PBEsol predicts that Y2GaN3 (I4/mmm) has a conduction-band effective mass of 0.24 m_0.

rev-vdW-DF2 gives SnPtS4 (P2/m) a conduction-band effective mass of 0.52 m_0.

rev-vdW-DF2 gives H2SeO4 (P2_12_12_1) a conduction-band effective mass of 0.64 m_0.

LDA gives CdMg4O5 (I-4m2) a conduction-band effective mass of 0.33 m_0.

PBEsol gives Sr3BaHF7 (Amm2) (remark: doubtful) a conduction-band effective mass of 1.73 m_0.

PBEsol predicts that a freestanding sheet of WSeTe (remark: doubtful) has a conduction-band effective mass of 0.51 m_0.

PBE+D3(BJ) predicts that W2MoS4Se2 (P3m1) (+2% uniaxial strain along [0001], other dimensions held) (remark: doubtful) has a conduction-band effective mass of 0.57 m_0.

LDA predicts that Bi2Sb2S3Te3 (Cm) ((010)-plane biaxial strain: +2%, cell clamped out of plane) has a conduction-band effective mass of 0.17 m_0.